Computed values

Compound & Symmetry & System & Theory & Maximum long-time d-shell magnetic moment in the paramagnetic phase [Bohr magnetons] & Largest instantaneous d-shell magnetic moment [Bohr magnetons] \\
\hline
Mn6GeSi & P4/mmm & neutral Mn vacancy (next to 4 Ge and 8 Mn), 32-atom cell & PBEsol+DMFT & 2.719 & 3.117 \\